| Crystal | Symmetry | Case | Functional | Calculated band-gap energy [eV] |
|---|---|---|---|---|
| La2Pd2Sn | P4/mbm | (100) surface, 7.8-Å-thick slab | r2SCAN | 0.00 |